Simulation summary

| crystal | case | functional | remark | result |
|---|---|---|---|---|
| amorphous phase of InGaZnO$_{4}$ (270 K/ps quench) | O atom (neighbours Ga at 1.80 Å (which has 4 O), Zn at 1.93 Å (4 O), In at 2.25 Å (6 O)), defect-free, quenched sample 4, 1 eV broadening, energy scale calibrated to ZnO's measured peak | r2SCAN with a full core hole | such values missed their lab check; a learned potential made the glass | O K-edge absorption onset at a cross section of 0.25 Mb 531.34 eV; centre of gravity of the oxygen K-edge X-ray absorption spectrum over 528–548 eV 538.61 eV; oxygen K-edge absorption peak energy (1st of 3 peaks) 533.0 eV; hν at the 2nd of 3 O K-edge absorption maxima 537.6 eV; O K-edge XANES peak position (peak 3 of 3) 542.9 eV |
| amorphous Ga-Zn oxide (Ga:Zn = 1:5) | O atom (neighbours Zn at 1.82 Å (which has 3 O), Zn at 1.98 Å (4 O), Zn at 2.03 Å (4 O), Zn at 2.03 Å (4 O); 3.03 Å from the defect) at an O vacancy (charge +2; the missing O was bonded to 5 Zn; nearest metals Zn at 2.3 Å, Zn at 2.3 Å, Zn at 2.4 Å, Zn at 2.6 Å and Zn at 2.7 Å), 1 eV broadening, energy scale calibrated to ZnO's measured peak | LAK with a full core hole on r2SCAN geometries | such values missed their lab check; a learned potential made the glass; includes a lasting rearrangement of the glass | O K-edge absorption onset at a cross section of 0.25 Mb 532.00 eV; centre of gravity of the oxygen K-edge X-ray absorption spectrum over 528–548 eV 538.80 eV; oxygen K-edge absorption peak energy (1st of 4 peaks) 533.3 eV; hν at the 2nd of 4 O K-edge absorption maxima 537.2 eV; O K-edge XANES peak position (peak 3 of 4) 540.1 eV; X-ray absorption peak energy E$_{p}$ (O K edge, 4th of 4 peaks) 543.9 eV |
| In-Ga-Zn oxide (amorphous, 3:2:1 metal atomic ratio) | O atom (neighbours In at 2.06 Å (which has 5 O), In at 2.07 Å (6 O), In at 2.14 Å (6 O)), defect-free, quenched sample 5, 1 eV broadening, energy scale calibrated to ZnO's measured peak | r2SCAN with half a core hole | such values missed their lab check; a learned potential made the glass | O K-edge absorption onset at a cross section of 0.25 Mb 531.25 eV; centre of gravity of the oxygen K-edge X-ray absorption spectrum over 528–548 eV 538.58 eV; oxygen K-edge absorption peak energy (1st of 3 peaks) 532.8 eV; hν at the 2nd of 3 O K-edge absorption maxima 537.7 eV; O K-edge XANES peak position (peak 3 of 3) 541.0 eV |
| amorphous Ga-Zn-O with Ga:Zn = 1:2 | O atom (of a hydroxyl; neighbours Ga at 1.90 Å (which has 4 O), Zn at 2.04 Å (4 O), Zn at 2.26 Å (5 O); H at 1.011 Å; 1.01 Å from the defect) at interstitial H (charge +1; as a hydroxyl; nearest metals Zn at 2.3 Å, Zn at 2.5 Å, Ga at 2.6 Å, Zn at 2.8 Å and Zn at 2.9 Å), 1 eV broadening, energy scale calibrated to ZnO's measured peak | r2SCAN with a full core hole | such values missed their lab check; a learned potential made the glass | O K-edge absorption onset at a cross section of 0.25 Mb 533.39 eV; centre of gravity of the oxygen K-edge X-ray absorption spectrum over 528–548 eV 539.78 eV; oxygen K-edge absorption peak energy (1st of 2 peaks) 536.5 eV; hν at the 2nd of 2 O K-edge absorption maxima 539.6 eV |
| amorphous Ga-Zn-O with Ga:Zn = 5:1 | O atom (neighbours Ga at 1.77 Å (which has 4 O), Zn at 1.86 Å (4 O), Ga at 1.88 Å (4 O)), defect-free, quenched sample 2, 1 eV broadening, energy scale calibrated to ZnO's measured peak | r2SCAN with half a core hole | such values missed their lab check; a learned potential made the glass | O K-edge absorption onset at a cross section of 0.25 Mb 533.17 eV; centre of gravity of the oxygen K-edge X-ray absorption spectrum over 528–548 eV 539.51 eV; oxygen K-edge absorption peak energy (1st of 2 peaks) 536.5 eV; hν at the 2nd of 2 O K-edge absorption maxima 544.0 eV |
| amorphous In-Ga-Zn oxide (In:Ga:Zn = 1:4:1) | O atom (neighbours Ga at 1.89 Å (which has 4 O), Ga at 1.98 Å (4 O), Ga at 1.98 Å (4 O), In at 2.57 Å (5 O); 2.51 Å from the defect) at an O vacancy (charge +2; the missing O was bonded to 2 In and 1 Ga; nearest metals Ga at 2.2 Å, In at 2.5 Å, In at 2.6 Å, Ga at 3.1 Å and In at 3.4 Å), 1 eV broadening, energy scale calibrated to ZnO's measured peak | r2SCAN with half a core hole | such values missed their lab check; a learned potential made the glass | O K-edge absorption onset at a cross section of 0.25 Mb 532.77 eV; centre of gravity of the oxygen K-edge X-ray absorption spectrum over 528–548 eV 538.74 eV; oxygen K-edge absorption peak energy (1st of 2 peaks) 536.0 eV; hν at the 2nd of 2 O K-edge absorption maxima 538.3 eV |
| amorphous In-Zn-O with In:Zn = 5:1 | O atom (neighbours Zn at 1.90 Å (which has 4 O), In at 2.09 Å (6 O), In at 2.22 Å (6 O)), defect-free, quenched sample 6, 1 eV broadening, energy scale calibrated to ZnO's measured peak | r2SCAN with half a core hole | such values missed their lab check; a learned potential made the glass | O K-edge absorption onset at a cross section of 0.25 Mb 530.97 eV; centre of gravity of the oxygen K-edge X-ray absorption spectrum over 528–548 eV 538.21 eV; oxygen K-edge absorption peak energy (1st of 3 peaks) 533.0 eV; hν at the 2nd of 3 O K-edge absorption maxima 536.6 eV; O K-edge XANES peak position (peak 3 of 3) 538.9 eV |
| amorphous In-Zn-O with In:Zn = 1:2 | O atom (neighbours Zn at 2.00 Å (which has 3 O), Zn at 2.02 Å (4 O), In at 2.11 Å (4 O), In at 2.31 Å (6 O); 2.66 Å from the defect) at an O vacancy (charge 0; the missing O was bonded to 2 In and 2 Zn; nearest metals In at 1.8 Å, Zn at 1.8 Å, Zn at 2.5 Å, In at 2.7 Å and Zn at 3.1 Å), 1 eV broadening, energy scale calibrated to ZnO's measured peak | LAK with a full core hole on r2SCAN geometries | such values missed their lab check; a learned potential made the glass | O K-edge absorption onset at a cross section of 0.25 Mb 531.35 eV; centre of gravity of the oxygen K-edge X-ray absorption spectrum over 528–548 eV 538.21 eV; oxygen K-edge absorption peak energy (1st of 3 peaks) 534.2 eV; hν at the 2nd of 3 O K-edge absorption maxima 539.9 eV; O K-edge XANES peak position (peak 3 of 3) 545.8 eV |
| amorphous In-Zn-O with In:Zn = 1:3 | O atom (neighbours Zn at 1.90 Å (which has 3 O), Zn at 2.01 Å (4 O), Zn at 2.02 Å (4 O), Zn at 2.04 Å (4 O); 2.41 Å from the defect) at an O vacancy (charge +2; the missing O was bonded to 4 Zn; nearest metals Zn at 1.9 Å, Zn at 2.1 Å, Zn at 2.4 Å, Zn at 2.9 Å and Zn at 2.9 Å), 1 eV broadening, energy scale calibrated to ZnO's measured peak | r2SCAN with half a core hole | such values missed their lab check; a learned potential made the glass | O K-edge absorption onset at a cross section of 0.25 Mb 531.80 eV; centre of gravity of the oxygen K-edge X-ray absorption spectrum over 528–548 eV 538.85 eV; oxygen K-edge absorption peak energy (1st of 4 peaks) 535.4 eV; hν at the 2nd of 4 O K-edge absorption maxima 539.4 eV; O K-edge XANES peak position (peak 3 of 4) 542.2 eV; X-ray absorption peak energy E$_{p}$ (O K edge, 4th of 4 peaks) 546.5 eV |
| In-Ga-Zn oxide (amorphous, 2:1:3 metal atomic ratio) | O atom (neighbours Ga at 1.84 Å (which has 4 O), Zn at 1.90 Å (4 O), Ga at 1.97 Å (5 O)), defect-free, quenched sample 5, 1 eV broadening, energy scale calibrated to ZnO's measured peak | r2SCAN with half a core hole | such values missed their lab check; a learned potential made the glass | O K-edge absorption onset at a cross section of 0.25 Mb 532.39 eV; centre of gravity of the oxygen K-edge X-ray absorption spectrum over 528–548 eV 539.22 eV; oxygen K-edge absorption peak energy (1st of 3 peaks) 535.3 eV; hν at the 2nd of 3 O K-edge absorption maxima 539.5 eV; O K-edge XANES peak position (peak 3 of 3) 545.9 eV |
| amorphous In-Ga-O with In:Ga = 1:5 | O atom (neighbours Ga at 1.85 Å (which has 4 O), Ga at 1.88 Å (4 O), Ga at 1.97 Å (4 O); 2.48 Å from the defect) at an O vacancy (charge +2; the missing O was bonded to 4 Ga; nearest metals Ga at 2.1 Å, Ga at 2.3 Å, Ga at 2.4 Å, Ga at 2.7 Å and Ga at 3.1 Å), 1 eV broadening, energy scale calibrated to ZnO's measured peak | r2SCAN with half a core hole | such values missed their lab check; a learned potential made the glass; includes a lasting rearrangement of the glass | O K-edge absorption onset at a cross section of 0.25 Mb 532.75 eV; centre of gravity of the oxygen K-edge X-ray absorption spectrum over 528–548 eV 539.19 eV; oxygen K-edge absorption peak energy (1st of 2 peaks) 537.0 eV; hν at the 2nd of 2 O K-edge absorption maxima 545.7 eV |
| In-Ga-Zn oxide (amorphous, 4:1:1 metal atomic ratio) | O atom (neighbours In at 2.18 Å (which has 5 O), In at 2.26 Å (5 O), In at 2.31 Å (6 O), In at 2.35 Å (5 O); 2.15 Å from the defect) at an O vacancy (charge +2; the missing O was bonded to 2 In and 1 Zn; nearest metals Zn at 1.9 Å, In at 1.9 Å, In at 2.3 Å, In at 3.1 Å and In at 3.2 Å), 1 eV broadening, energy scale calibrated to ZnO's measured peak | r2SCAN with a full core hole | such values missed their lab check; a learned potential made the glass | O K-edge absorption onset at a cross section of 0.25 Mb 530.91 eV; centre of gravity of the oxygen K-edge X-ray absorption spectrum over 528–548 eV 537.92 eV; oxygen K-edge absorption peak energy (1st of 2 peaks) 532.3 eV; hν at the 2nd of 2 O K-edge absorption maxima 539.5 eV |
| amorphous In-Ga-O with In:Ga = 3:1 | O atom (neighbours Ga at 1.85 Å (which has 4 O), In at 2.10 Å (5 O), In at 2.19 Å (5 O), In at 2.64 Å (6 O)), defect-free, quenched sample 6, 1 eV broadening, energy scale calibrated to ZnO's measured peak | LAK with a full core hole on r2SCAN geometries | such values missed their lab check; a learned potential made the glass | O K-edge absorption onset at a cross section of 0.25 Mb 531.97 eV; centre of gravity of the oxygen K-edge X-ray absorption spectrum over 528–548 eV 538.24 eV; oxygen K-edge absorption peak energy (1st of 3 peaks) 534.4 eV; hν at the 2nd of 3 O K-edge absorption maxima 538.3 eV; O K-edge XANES peak position (peak 3 of 3) 542.5 eV |
| amorphous Ga-Zn oxide (Ga:Zn = 2:1) | O atom (neighbours Ga at 1.87 Å (which has 5 O), Zn at 1.89 Å (4 O), Zn at 1.91 Å (4 O)), defect-free, quenched sample 5, 1 eV broadening, energy scale calibrated to ZnO's measured peak | r2SCAN with half a core hole | such values missed their lab check; a learned potential made the glass | O K-edge absorption onset at a cross section of 0.25 Mb 532.13 eV; centre of gravity of the oxygen K-edge X-ray absorption spectrum over 528–548 eV 539.22 eV; oxygen K-edge absorption peak energy (1st of 5 peaks) 537.2 eV; hν at the 2nd of 5 O K-edge absorption maxima 539.1 eV; O K-edge XANES peak position (peak 3 of 5) 542.6 eV; X-ray absorption peak energy E$_{p}$ (O K edge, 4th of 5 peaks) 544.7 eV |
| In-Ga-Zn oxide (amorphous, 2:3:1 metal atomic ratio) | O atom (neighbours Ga at 1.83 Å (which has 4 O), Ga at 1.86 Å (4 O), Ga at 1.92 Å (5 O)), defect-free, quenched sample 8, 1 eV broadening, energy scale calibrated to ZnO's measured peak | r2SCAN with a full core hole | such values missed their lab check; a learned potential made the glass | O K-edge absorption onset at a cross section of 0.25 Mb 533.09 eV; centre of gravity of the oxygen K-edge X-ray absorption spectrum over 528–548 eV 538.99 eV; oxygen K-edge absorption peak energy (1st of 2 peaks) 537.8 eV; hν at the 2nd of 2 O K-edge absorption maxima 542.8 eV |
| amorphous In-Ga-O with In:Ga = 2:1 | O atom (neighbours Ga at 1.91 Å (which has 4 O), Ga at 1.92 Å (4 O), In at 2.24 Å (6 O), In at 2.26 Å (6 O)), defect-free, quenched sample 1, 1 eV broadening, energy scale calibrated to ZnO's measured peak | r2SCAN with a full core hole | such values missed their lab check; a learned potential made the glass | O K-edge absorption onset at a cross section of 0.25 Mb 532.88 eV; centre of gravity of the oxygen K-edge X-ray absorption spectrum over 528–548 eV 538.57 eV; oxygen K-edge absorption peak energy (1st of 3 peaks) 534.4 eV; hν at the 2nd of 3 O K-edge absorption maxima 536.7 eV; O K-edge XANES peak position (peak 3 of 3) 545.8 eV |
| In-Ga-Zn oxide (amorphous, 3:1:2 metal atomic ratio) | O atom (neighbours Ga at 1.99 Å (which has 5 O), Ga at 2.02 Å (5 O), Zn at 2.12 Å (4 O), In at 2.25 Å (6 O)), defect-free, quenched sample 7, 1 eV broadening, energy scale calibrated to ZnO's measured peak | r2SCAN with half a core hole | such values missed their lab check; a learned potential made the glass | O K-edge absorption onset at a cross section of 0.25 Mb 531.95 eV; centre of gravity of the oxygen K-edge X-ray absorption spectrum over 528–548 eV 538.95 eV; oxygen K-edge absorption peak energy (1st of 4 peaks) 534.7 eV; hν at the 2nd of 4 O K-edge absorption maxima 536.0 eV; O K-edge XANES peak position (peak 3 of 4) 540.3 eV; X-ray absorption peak energy E$_{p}$ (O K edge, 4th of 4 peaks) 546.0 eV |
| amorphous Ga-Zn oxide (Ga:Zn = 1:1) | O atom (neighbours Ga at 1.87 Å (which has 4 O), Ga at 1.90 Å (5 O), Zn at 1.96 Å (4 O)), defect-free, quenched sample 2, 1 eV broadening, energy scale calibrated to ZnO's measured peak | r2SCAN with a full core hole | such values missed their lab check; a learned potential made the glass | O K-edge absorption onset at a cross section of 0.25 Mb 532.26 eV; centre of gravity of the oxygen K-edge X-ray absorption spectrum over 528–548 eV 539.29 eV; oxygen K-edge absorption peak energy (1st of 3 peaks) 534.4 eV; hν at the 2nd of 3 O K-edge absorption maxima 541.8 eV; O K-edge XANES peak position (peak 3 of 3) 544.1 eV |
| amorphous In-Ga-O with In:Ga = 1:1 | O atom (neighbours In at 2.07 Å (which has 6 O), In at 2.16 Å (6 O), In at 2.19 Å (5 O), In at 2.21 Å (5 O)), defect-free, quenched sample 7, 1 eV broadening, energy scale calibrated to ZnO's measured peak | LAK with a full core hole on r2SCAN geometries | such values missed their lab check; a learned potential made the glass | O K-edge absorption onset at a cross section of 0.25 Mb 531.87 eV; centre of gravity of the oxygen K-edge X-ray absorption spectrum over 528–548 eV 538.16 eV; oxygen K-edge absorption peak energy (1st of 2 peaks) 533.6 eV; hν at the 2nd of 2 O K-edge absorption maxima 538.9 eV |
| amorphous In-Zn oxide (In:Zn = 1:1) | O atom (neighbours Zn at 1.98 Å (which has 4 O), Zn at 2.00 Å (4 O), In at 2.10 Å (4 O), In at 2.39 Å (6 O)), defect-free, quenched sample 6, 1 eV broadening, energy scale calibrated to ZnO's measured peak | r2SCAN with half a core hole | such values missed their lab check; a learned potential made the glass | O K-edge absorption onset at a cross section of 0.25 Mb 531.54 eV; centre of gravity of the oxygen K-edge X-ray absorption spectrum over 528–548 eV 538.53 eV; oxygen K-edge absorption peak energy (1st of 2 peaks) 535.6 eV; hν at the 2nd of 2 O K-edge absorption maxima 547.0 eV |
| amorphous In-Zn oxide (In:Zn = 1:5) | O atom (neighbours Zn at 1.89 Å (which has 4 O), Zn at 1.95 Å (4 O), Zn at 1.98 Å (4 O), Zn at 2.05 Å (4 O); 3.9 Å from the defect) at an O vacancy (charge +2; the missing O was bonded to 2 In and 2 Zn; nearest metals In at 2.2 Å, Zn at 2.2 Å, In at 2.4 Å, Zn at 2.5 Å and Zn at 3.2 Å), 1 eV broadening, energy scale calibrated to ZnO's measured peak | r2SCAN with half a core hole | such values missed their lab check; a learned potential made the glass; the structure isn't a minimum in HSE06 | O K-edge absorption onset at a cross section of 0.25 Mb 531.69 eV; centre of gravity of the oxygen K-edge X-ray absorption spectrum over 528–548 eV 538.94 eV; oxygen K-edge absorption peak energy (1st of 2 peaks) 536.2 eV; hν at the 2nd of 2 O K-edge absorption maxima 543.7 eV |
| In-Ga-Zn oxide (amorphous, 3:1:1 metal atomic ratio) | O atom (neighbours Ga at 1.84 Å (which has 4 O), Zn at 2.04 Å (5 O), Zn at 2.17 Å (4 O), In at 2.22 Å (4 O); 2.71 Å from the defect) at an O vacancy (charge 0; the missing O was bonded to 2 In and 2 Zn; nearest metals In at 1.6 Å, In at 1.8 Å, Zn at 2.3 Å, Zn at 2.5 Å and Zn at 3.2 Å), 1 eV broadening, energy scale calibrated to ZnO's measured peak | LAK with a full core hole on r2SCAN geometries | such values missed their lab check; a learned potential made the glass; includes a lasting rearrangement of the glass | O K-edge absorption onset at a cross section of 0.25 Mb 531.65 eV; centre of gravity of the oxygen K-edge X-ray absorption spectrum over 528–548 eV 538.53 eV; oxygen K-edge absorption peak energy (1st of 3 peaks) 533.6 eV; hν at the 2nd of 3 O K-edge absorption maxima 538.9 eV; O K-edge XANES peak position (peak 3 of 3) 542.8 eV |
| In-Ga-Zn oxide (amorphous, 5:1:6 metal atomic ratio) | O atom (neighbours In at 2.09 Å (which has 5 O), Zn at 2.15 Å (4 O), Zn at 2.16 Å (5 O), In at 2.26 Å (6 O)), defect-free, quenched sample 5, 1 eV broadening, energy scale calibrated to ZnO's measured peak | r2SCAN with half a core hole | such values missed their lab check; a learned potential made the glass | O K-edge absorption onset at a cross section of 0.25 Mb 530.61 eV; centre of gravity of the oxygen K-edge X-ray absorption spectrum over 528–548 eV 538.16 eV; oxygen K-edge absorption peak energy (1st of 4 peaks) 533.7 eV; hν at the 2nd of 4 O K-edge absorption maxima 537.9 eV; O K-edge XANES peak position (peak 3 of 4) 539.7 eV; X-ray absorption peak energy E$_{p}$ (O K edge, 4th of 4 peaks) 543.5 eV |
| amorphous In-Zn oxide (In:Zn = 2:1) | mean spectrum of 8 random O atoms, defect-free, quenched sample 5, 1 eV broadening, energy scale calibrated to ZnO's measured peak | r2SCAN with half a core hole | such values missed their lab check; a learned potential made the glass | O K-edge absorption onset at a cross section of 0.25 Mb 531.20 eV; centre of gravity of the oxygen K-edge X-ray absorption spectrum over 528–548 eV 538.33 eV; oxygen K-edge absorption peak energy (1st of 2 peaks) 533.7 eV; hν at the 2nd of 2 O K-edge absorption maxima 536.3 eV |